Crystal & Space group & Case & Method & Wavenumber of the lowest-lying optical phonon at the Brillouin zone centre (negative if imaginary) [cm-1] \\
\hline
SnBr$_{3}$ & C2/m & - & r²SCAN+D3(BJ) & 20.31 \\
FeB & Cmcm & under biaxial strain of +2.4% in the (001) plane, other dimensions fixed & r²SCAN & 222.0 \\